{"compound": "MeCp-precovered Ir(211) (1.6 ligands/nm²) with adsorbed N2H4", "system": "simulation cell of 1.82 nm² in the surface plane", "method": "r²SCAN+rVV10//rev-vdW-DF2", "remark": "the same calculation in rev-vdW-DF2 missed its lab check on clean surfaces; the clean surface's cell may differ in width", "change in adsorbate binding energy from the clean surface (positive = weakened, negative = strengthened) [eV]": 0.45}